- amorphous InGaZnO4 of low density (4.75 g/cm³), O atom (bonded to 3 In at 2.07 to 2.08 Å), defect-free, quenched sample 5: LAK on r²SCAN geometries (remark: such values missed their lab check; a learned potential made the glass) ¹⁷O quadrupolar coupling constant C_Q 3.19 MHz